N diffusion toward the bulk at the Si/Ti-terminated (131) face of TiSi2 in the C54 phase, axes a < b < c, the most weakly bound atom of an adsorbed layer of 5.4 N atoms/nm² (4 per cell), with the others left on the surface, from its most stable site up to 2.15 Å deep to that 2.15 to 4.3 Å deep by rev-vdW-DF2 + harmonic transition-state theory (remark: not checked against measurements; metastable, as a structure with a displaced host atom lies lower) => log10 of the rate constant in s⁻¹ (200 °C) -8.5, log10 of the rate constant in s⁻¹ (300 °C) -4.8, log10 of the rate constant in s⁻¹ (400 °C) -2.1
(Ca, Ta) co-doped monoclinic HfO2 (P21/c) with 6.25% Ca and 12.5% Ta on the cation sites, stress-free, one quasi-random Hf26Ta4Ca2O64 cell by LDA (remark: not checked against measurements) => energy relative to the polar Pca21 phase -63.0 meV per formula unit
Nb2N in P-31m, Sb_Nb by r2SCAN (remark: not checked against measurements) => solution energy (against bulk Sb and bulk Nb) 3.90 eV
Ru(0001) with a terrace I coverage of 1.0 nm⁻², etch step *RuI + *I → RuI2(g) (the Ru is an adatom, and takes I from the terrace), 1.01 nm² cell by r2SCAN+rVV10 (remark: not checked against measurements; the initial surface has a lower form; the open-shell product is less sure) => reaction energy (to the separated products) 6.21 eV
ordered In0.25Al0.75As in P-43m, Nb_In, an ordered alloy by HSE06 => distance from the Nb atom to its nearest neighbour, As (charge -1) 2.57 Å, displacement of the Nb atom from the lattice site (charge -1) 0.08 Å
SiO2(101) (α-cristobalite, 4.9 single silanols/nm²), band of the O-H stretch of weakly hydrogen-bonded OH bonded to Hf and Si (one mode per cell) at the reacting site after the step O-HfCl3* + MeOH → O-HfCl2(OMe)* + HCl (earlier: HfCl4 binds at O-H and loses Cl as HCl), 1.6 nm² cell by r2SCAN+rVV10 (remark: the product may have lower forms) => mean length of the stretching bonds 0.972 Å, Cartesian force constant between the bond's two atoms (along the bond) 45.1 eV/Å², hydrogen-bond length from H to O 2.44 Å
reaction Ti(N(CH3)2)2Cl* → Ti(N(CH3)2)Cl* + N(CH3)2* on Si/Ti-terminated Ti5Si3(0001) by rev-vdW-DF2 (remark: this method puts whole depositions too far uphill; the program warned about an electronic state) => reaction energy (each species adsorbed separately) -0.11 eV
aqueous-phase oxidation of GeH2(OH)-SiH3 (a cluster representing SiGe) at the Ge-Si bond by the ClO⁻ ion, 3 further explicit waters, etchant at 1 mol/L, multistep oxidation by ωB97M-V/SMD//B3LYP-D4 (remark: this method missed its lab check) => electronic energy of the reactant complex relative to the separated reactants -41.8 kJ/mol, electronic energy of the intermediate relative to the separated reactants (adduct) -36.5 kJ/mol, electronic energy of the second transition state relative to the separated reactants (Si-O forms, Ge-Si breaks and O-Cl breaks) -22.8 kJ/mol, electronic energy of the product complex relative to the separated reactants -489.7 kJ/mol
aqueous [Mn(C2H8N2)2(H2O)2]²⁺, octahedral, sextet, ligand bound by 4 amine N; ligand, in any protonation state: ethylenediamine by ωB97M-V/SMD//B3LYP-D4 with no outer waters => intrinsic atomic orbital charge on Mn 1.41 e, mean intrinsic atomic orbital charge per ethylenediamine ligand 0.22 e, mean intrinsic atomic orbital charge per water ligand 0.07 e, intrinsic atomic orbital charge on the most positive H 0.430 e, spin population on Mn 4.80
NiSi2 (375), fluorite structure, unreconstructed, terrace ending in a whole Si-Ni-Si layer, vicinal to (111), third lowest-energy edge termination in PBEsol at midway chemical potentials, whose least coordinated atom is Ni with 4 neighbours, with 1 fewer Si atom per period than the crystal and its terraces would have by LDA on rescaled PBEsol geometries (remark: not checked against measurements) => work function 4.75 eV
amorphous InGaZnO4 (cooled at 270 K/ps), Ga atom (bonded to 4 O; 3.16 Å from the defect) at interstitial H (charge +1; as a hydroxyl; nearest metals Ga at 2.4 Å, Zn at 2.5 Å, Ga at 3.2 Å, Ga at 3.3 Å and In at 3.4 Å) by LAK on r2SCAN geometries (remark: such values missed their lab check; a learned potential made the glass; the sign means little, as η is near 1) => quadrupole coupling C_Q of ⁷¹Ga -9.5 MHz
Si(100)-2×1 with the dangling bond of every dimer atom saturated by one H, etch step H2O2(g) → H2O (near the surface, with no covalent bond to it) + O (on the site's neighbour Si and a further Si), with the surface's Si-Si and P-Si parted (the first reaction of H2O2 near the Si-Si back bond of (*Si)2(*SiH)SiH; doped with P; P in place of a subsurface Si, two bonds from the site), 1.18 nm² cell by HSE06-D3(BJ)//r2SCAN+rVV10 (remark: a state is metallic, and so sensitive to the k-mesh; its electronic state is in doubt; its k-points omit Γ, so the gap may be too wide) => computed gap of the thin slab with its surface states (before the step) 0.00 eV, computed gap of the thin slab with its surface states (at the transition state) 0.04 eV
the (11-25)[1-100] symmetric tilt grain boundary in hcp Zr by PBEsol (remark: the same calculation in r2SCAN missed its lab check; may depend on the cell's size; the boundary is a wide layer) => grain boundary energy 0.664 J/m²
otherwise H-covered diamond(110), reaction NH2* → NH* + H* (decomposition of an adsorbed fragment; the group's H moves to a surface C atom that is bonded to its site) at two bonded surface atoms (C-NH2 and bare C), 1.07 nm² cell by HSE06-D3(BJ)//r2SCAN+rVV10 (remark: not checked against measurements) => reaction energy 0.02 eV
Ti2AlC in P63/mmc, Rh_C by PBEsol on r2SCAN geometries (remark: not checked against measurements) => solution energy (against bulk Rh and diamond) 4.82 eV
α-Al2O3 in R-3c, W on Al's site, net spin 1 μB at charge +2 and 2 μB at charge +1 by HSE06 (remark: a lower state was found; such energies were too low in their lab check) => vertical emission energy if radiative (electron capture at charge +2) 3.74 eV, vertical photoionization energy (electron release from charge +1) 6.12 eV, vertical emission energy if radiative (hole capture at charge +1) 1.99 eV, vertical photoionization energy (hole release from charge +2) 4.37 eV